Calculated properties

compound & symmetry & functional & strongest IR peak position [cm^-1] & maximum IR mode intensity [km/mol] & IR intensity summed over all modes [km/mol] & maximum polar LO phonon wavenumber [cm^-1] \\
\hline
CaAl2As2 & R-3m & r2SCAN & 285 & 1137 & 1844 & 329 \\
hexagonal rubidium antimonide & P6_3/mmc & r²SCAN+rVV10 and r²SCAN & 97 & 82.8 & 254 & 109 \\
pyrochlore Y2Mn2O7 & - & PBEsol+U & 453 & 6431 & 11701 & 665 \\
CdZnS2 & Pna2_1 & r2SCAN & 244 & 338 & 1096 & 331 \\